First-principles data

We ran r2SCAN on stannite-type copper iron tin selenide and found that its percentage lattice strain Δa/a at 1% volume dilatation is 0.31 and its per cent change in c-axis length for a unit-cell volume change of 1 per cent is 0.38.
We ran r2SCAN+U on delafossite platinum cobalt oxide and found that its percentage lattice strain Δa/a at 1% volume dilatation is 0.41 and its per cent change in c-axis length for a unit-cell volume change of 1 per cent is 0.18.
We ran r2SCAN on tetragonal BaNb₄O₆ (space group P4/mmm) and found that its percentage lattice strain Δa/a at 1% volume dilatation is 0.28 and its per cent change in c-axis length for a unit-cell volume change of 1 per cent is 0.45.
We ran r2SCAN+U on triclinic SrMo₂(PO₄)₃ (space group P1̄) and found that its percentage lattice strain Δa/a at 1% volume dilatation is 0.50, its relative change in lattice constant b (%) for a volume expansion of 1% is 0.48 and its per cent change in c-axis length for a unit-cell volume change of 1 per cent is 0.15.
We ran r2SCAN on tetragonal NiRhP (space group P4/nmm) and found that its percentage lattice strain Δa/a at 1% volume dilatation is 0.41 and its per cent change in c-axis length for a unit-cell volume change of 1 per cent is 0.18.
We ran r2SCAN on tetragonal Sr₂CoScAsO₃ (space group P4/nmm) and found that its percentage lattice strain Δa/a at 1% volume dilatation is 0.26 and its per cent change in c-axis length for a unit-cell volume change of 1 per cent is 0.48.
When hexagonal Mg₂In (space group P6̄2m) is calculated with r2SCAN, the percentage lattice strain Δa/a at 1% volume dilatation is 0.29 and the per cent change in c-axis length for a unit-cell volume change of 1 per cent is 0.41.
When FeAl(BO3)2 (space group R-3) is calculated with r2SCAN+U, the percentage lattice strain Δa/a at 1% volume dilatation is 0.24 and the per cent change in c-axis length for a unit-cell volume change of 1 per cent is 0.51.
We ran r2SCAN+rVV10 on rhombohedral ZnIn₄P₄S (space group R3m) and found that its percentage lattice strain Δa/a at 1% volume dilatation is 0.34 and its per cent change in c-axis length for a unit-cell volume change of 1 per cent is 0.33.
When Sc6MoO12 (space group R-3) is calculated with r2SCAN, the percentage lattice strain Δa/a at 1% volume dilatation is 0.35 and the per cent change in c-axis length for a unit-cell volume change of 1 per cent is 0.30.
We ran r2SCAN+U on monoclinic NiVO₄ (space group C2/m) and found that its percentage lattice strain Δa/a at 1% volume dilatation is 0.13, its relative change in lattice constant b (%) for a volume expansion of 1% is 0.10 and its per cent change in c-axis length for a unit-cell volume change of 1 per cent is 0.72.
When tetragonal NdNi₂Ge₂ (space group I4/mmm) is calculated with r2SCAN, the percentage lattice strain Δa/a at 1% volume dilatation is 0.31 and the per cent change in c-axis length for a unit-cell volume change of 1 per cent is 0.37.